Calculated properties

## monoclinic Cd$_{2}$SnBr$_{6}$ (space group C2/m), isolated sheet, 1L
r2SCAN+D3(BJ) results
ionization potential: 6.56 eV

## cubic Cs$_{2}$KCrBr$_{6}$(110) slab (space group Fm-3m), film 7.9 angstroms in thickness
HSE12 results
ionization potential: 6.77 eV

## monoclinic In$_{3}$PSb$_{2}$(010) slab (space group Cm), film 13.4 angstroms in thickness
DFT (r2SCAN) results
ionization potential: 4.82 eV

## RbBS$_{2}$, (11-20)-oriented slab, about 8 Å thick, with cesium in place of the outermost rubidium
DFT (r2SCAN) results
ionization potential: 4.01 eV

## δ-LiAlO$_{2}$(110) slab, film 9.6 angstroms in thickness
PBEsol+D3(BJ) results
ionization potential: 5.73 eV

## trigonal Rb$_{2}$NaIrBr$_{6}$(10-10) slab (space group P-3m1), film 12.7 angstroms in thickness
hybrid DFT (HSE06) results
ionization potential: 5.85 eV

## orthorhombic AgBi$_{3}$O$_{4}$Br$_{2}$(110) slab (space group Amm2), film 7.8 angstroms in thickness
vdW-DF2 results
ionization potential: 5.31 eV

## monoclinic In$_{6}$TeS$_{3}$Se$_{2}$ (space group Cm), isolated sheet, 1L
r2SCAN+D3(BJ) results
remark: doubtful
ionization potential: 6.13 eV